Compound  Symmetry  System  Theory  Remark  Surface energy [J/m²]
monoclinic intermetallic In2Au2Sn(010) surface  P2_1/m, no. 11  4.7 Å thick film  PET-OMAD-S (machine-learned potential)  -  0.67
HfZrTi2As2  I4mm  (100) surface, 5.6 Å film  r2SCAN+SOC  doubtful: it includes the strain energy of another functional's geometry  2.00
hexagonal intermetallic Pt3Pd(0001) surface  P6_3/mmc, no. 194  9.3 Å thick film  MACE-MPA-0 (machine-learned potential)  -  1.43
tetragonal intermetallic Ti3Ag(100) surface  P4/nmm, no. 129  4.3 Å thick film  DFT (PBEsol)  doubtful: the cell's symmetry or starting geometry may have kept it from a lower structure  1.95
triclinic intermetallic MnIr2Ni6(010) surface  P-1, no. 2  8.5 Å thick film  DFT (PBEsol)  not the ground state; doubtful: the cell isn't fully relaxed  2.92
tetragonal intermetallic Ta3Au(110) surface  P4/mmm, no. 123  4.8 Å thick film  DFT (PBEsol)  -  2.27
orthorhombic intermetallic Mg4La2PtCu(010) surface  Amm2, no. 38  10.8 Å thick film  r2SCAN+SOC  -  1.03
tetragonal intermetallic Hf3Al2(100) surface  P4_2/mnm, no. 136  15.0 Å thick film  mBEEF  doubtful: it includes the strain energy of another functional's geometry  2.01
tetragonal intermetallic Pd2Cu(101) surface  I4/mmm, no. 139  13.2 Å thick film  r2SCAN+SOC  doubtful: it includes the strain energy of another functional's geometry  1.80
monoclinic iridium palladium silicide (IrPdSi2)  P2_1/m, no. 11  (010)-oriented surface, 3.5 Å thick film  DFT (LDA)  doubtful: it includes the strain energy of another functional's geometry  1.92
monoclinic intermetallic NbMoAl6(010) surface  C2/m, no. 12  7.7 Å thick film  DFT (r2SCAN)  -  1.97
orthorhombic cobalt nickel germanide (CoNiGe2)  Pmn2_1, no. 31  (010)-oriented surface, 5.3 Å thick film  DFT (r2SCAN)  -  2.29
La5Ir2  C2/c  (001) surface, 7.3 Å film  optB88-vdW  doubtful: it includes the strain energy of another functional's geometry  1.21
tetragonal intermetallic Ti4Pt5Zn(110) surface  P4/mmm, no. 123  7.9 Å thick film  r2SCAN+SOC  doubtful: it includes the strain energy of another functional's geometry  2.16
NaFeF3  Pnma  (100) surface, 11.3 Å film  DFT (PBEsol)  -  0.46
tetragonal intermetallic Ta2MoGa(110) surface  P4/mmm, no. 123  4.7 Å thick film  DFT (PBEsol)  -  2.12
tetragonal barium ruthenium rhodium phosphide (BaRuRhP2)  I-4m2, no. 119  (100)-oriented surface, 4.0 Å thick film  hybrid DFT (HSE06)  doubtful: it includes the strain energy of another functional's geometry  1.35
orthorhombic platinum nickel germanide (Pt5NiGe3)  Amm2, no. 38  (010)-oriented surface, 17.3 Å thick film  PET-OMat-S (machine-learned potential)  -  1.09
HfSb2  I4/mcm  (101) surface, 4.5 Å film  DFT (PBEsol)  -  1.08
tetragonal intermetallic Sc3RuPd2(110) surface  P4/mmm, no. 123  9.1 Å thick film  DFT (PBEsol)  -  1.64
rhombohedral intermetallic SrCaPtAl(11-20) surface  R3m, no. 160  6.5 Å thick film  TM  doubtful: it includes the strain energy of another functional's geometry  0.89
Ag2Cu3  I4/mmm  (001) surface, 8.7 Å film  DFT (PBEsol)  -  1.09
cubic intermetallic LaYCu2(110) surface  Fm-3m, no. 225  12.4 Å thick film  PET-OMat-S (machine-learned potential)  -  0.74
hexagonal hafnium molybdenum nitride (Hf5MoN6)  P-62m, no. 189  (10-10)-oriented surface, 13.8 Å thick film  DFT (PBEsol)  -  2.76
cubic intermetallic MgIr2In(110) surface  Fm-3m, no. 225  11.1 Å thick film  r2SCAN+SOC  doubtful: it includes the strain energy of another functional's geometry  1.81
tetragonal nickel silicide (NiSi)  P4/mmm, no. 123  (101)-oriented surface, 10.1 Å thick film  DFT (PBEsol)  -  0.83
orthorhombic intermetallic ScNiAl2(001) surface  Cmcm, no. 63  16.6 Å thick film  GAM  doubtful: it includes the strain energy of another functional's geometry  2.54
tetragonal La3Si2C2(100) surface  I4/mmm, no. 139  9.5 Å thick film  DFT (r2SCAN)  -  1.26
monoclinic Mo2Y2Ge2C(100) surface  C2/m, no. 12  4.6 Å thick film  DFT (r2SCAN)  -  2.33
orthorhombic intermetallic IrIn3(110) surface  Pnma, no. 62  13.9 Å thick film  DFT (PBEsol)  -  0.96
rhombohedral CsClF6(11-20) surface  R-3, no. 148  15.8 Å thick film  r2SCAN+SOC  doubtful: it includes the strain energy of another functional's geometry  0.09
Fe4Ni  R-3m  (0001) surface, 10.0 Å film  MACE-MPA-0 (machine-learned potential)  -  2.08